[HSE06 hybrid DFT] tetragonal Ge₃Te [P4/mmm]: computed electronic band gap = 0.00 eV
[r2SCAN meta-GGA] tetragonal AgCuAl₃ [I4mm]: computed electronic band gap = 0.00 eV
[rev-vdW-DF2] 3R-MoS2 [R3m], -1.5% uniaxial strain along [11-20]: computed electronic band gap = 0.88 eV
[r2SCAN meta-GGA] BaS [R3m] (remark: doubtful: two programs disagree under PBEsol): computed electronic band gap = 2.63 eV [experiment: BaS (rock salt, Fm-3m): band gap = 3.78 eV (indirect)]
[PBEsol+U] trigonal BaFeTeO₆ [P312] (remark: doubtful: the cells may be in different spin or electronic states, so their differences needn't come from the stated change): computed electronic band gap = 0.00 eV
[HSE06 hybrid DFT] cubic TiRuFeGe [F-43m]: computed electronic band gap = 1.33 eV
[r²SCAN+D4] LaAgSi [I-4m2]: computed electronic band gap = 0.00 eV
[HSE06 hybrid DFT] La2Pt2Hg [Immm]: computed electronic band gap = 0.00 eV
[HSE06 hybrid DFT] tetragonal HfAsBi [P4/nmm]: computed electronic band gap = 0.00 eV
[WC] MgPd2As [Fm-3m], on the lattice of MgPd2Sb: computed electronic band gap = 0.00 eV
[HSE06 hybrid DFT] monoclinic Cd₃HgSe₂STe [Cm]: computed electronic band gap = 0.84 eV
[HSE06 hybrid DFT] tetragonal Ti₂TaNi [P4/mmm], on the lattice of Ti2MoNi: computed electronic band gap = 0.00 eV
[HSE03] WMoC2 [P-6]: computed electronic band gap = 0.00 eV [experiment: WMoC2 (hexagonal, P-6m2): band gap = 0 eV (a metal, no gap)]
[HSE06 hybrid DFT] tetragonal chalcocite (copper(I) sulfide): computed electronic band gap = 1.50 eV [experiment: Cu2S (chalcocite, orthorhombic): band gap = 1.2 eV (direct)]
[DFT-LDA] rhombohedral MgTiSe₃ [R-3]: computed electronic band gap = 0.25 eV
[SCAN] cubic BaWO₃ [Pm-3m]: computed electronic band gap = 0.00 eV